| crystal | space group | case | functional | specific surface energy [J m⁻²] |
|---|---|---|---|---|
| LaRuCo2 | R3m | (11-20) surface, 4.1 Å film | r2SCAN meta-GGA | 1.7 |